Computed values

- H$_8$NpY$_3$ in Pm$\bar{3}$m: r²SCAN (remark: not the ground state; doubtful: the cells may be in different spin or electronic states, so their differences needn't come from the stated change) net spin moment 0.34 Bohr magnetons per atom
- As$_3$Mn$_4$Ru$_8$Sb in Pm$\bar{3}$m: GGA-PBEsol net spin moment 1.00 Bohr magnetons per atom
- IrCoCuAl in F-43m, (110) surface, 6.2 Å film: HSE03 net spin moment 0.47 Bohr magnetons per atom
- L12 VNi3 in Pm-3m: LDA net spin moment 0.27 Bohr magnetons per atom